DFT results

formula & space group & case & theory & valence band maximum below the vacuum level [eV] \\
\hline
Ca3SiO4Br2 & P-1 & (010) surface, 14.6 Å film & r2SCAN & 6.2 \\
BaLaAgS₃ (barium lanthanum silver sulfide) & P2₁/m & (010) surface, slab thickness = 4.2 Å & r2SCAN & 4.4 \\